Calculated properties

We ran LDA on hexagonal zinc telluride [P63mc] and found that its heat of formation is -0.42 eV/atom. Experimentally, ZnTe (F-43m) has a formation enthalpy of -28.1 kcal/mol (298 K).
When tetragonal zinc tantalate (ZnTa2O6) [P42/mnm] (-2.4% uniaxial strain along [110]) is calculated with LDA, the calculated smallest direct gap is 2.574 eV. Experimentally, unstrained ZnTa2O6 (Pbcn) has a band gap of 4.36 eV.
When cubic SnZr3 [Fm-3m] is calculated with PBEsol, the heat of formation is -0.28 eV/atom.
When Sc6Cr2In [Immm] is calculated with PBE, the volume per atom is 21.6 Å3/atom.
When Mn2FeCo [P4/mmm] is calculated with LDA (VWN), the net magnetization is 1.71 μ_B/atom.
When rhombohedral In2Zn2CdO6 [R3m] (-0.8% biaxial strain in the (11-20) plane) is calculated with PBEsol, the volume per atom is 13.4 Å3/atom.
When tetragonal sodium lanthanum titanate (NaLaTi2O6) [P4/mmm] is calculated with PBE, the softest optical mode frequency at q = 0 (negative if unstable) is -68.30 cm^-1 and the orientationally averaged electronic relative permittivity εr,∞ is 6.316.
When orthorhombic MnPdPtCo [Pmmm] (-2.4% uniaxial strain along [010], other dimensions held) is calculated with LDA, the electronic density of states near the Fermi level (within about 0.4 eV) is 1.203 states/eV per atom and the largest on-site spin moment is 3.276 μ_B.